Simulation summary

Crystal  Symmetry  Theory  Result
FrInTe  No. 63  r2SCAN+rVV10  average Bader volume per Fr atom 45.0 Å^3; average Bader volume per In atom 31.8 Å^3; average Bader volume per Te atom 51.1 Å^3
Cu2CdSn3S8  R-3m  DFT-r2SCAN  EFG Vzz (Cu) 8.10 ×10²¹ V/m²; ηQ(Cu) 0.00; size of the Cu NMR quadrupolar coupling CQ 43.1 MHz; highest-frequency Cu NQR line 21.5 MHz; EFG Vzz (Cd) -2.20 ×10²¹ V/m²; ηQ(Cd) 0.00